Calculated properties

Compound  Space group  Theory  ρ [g/cm3]  Formation energy ΔE_cp relative to the most competing phases [meV atom⁻¹]  Cohesive energy E_c [eV per atom]  DOS(E_F) [per eV per atom]
Zr2Ge  I4/mcm  DFT-r2SCAN  7.05  -25  5.89  0.46